First-principles data

high-pressure clinoenstatite (MgSiO3) (C2/c), -0.75% biaxial strain in the (001) plane by HSE06 → lowest zone-center optical phonon frequency (negative if imaginary) 163.9 cm^-1
Bi₂InSr (#12) by SOGGA11 → DOS near EF (about ±0.4 eV) 0.464 states/eV per atom